Crystal	Space group	Theory	Result
V3MoS5Se3	P3m1, trigonal	HISS	magnetic moment 0.25 μB/atom
Ba3CaS4	P4/mmm	RPA@r2SCAN	E_form -2.44 eV atom⁻¹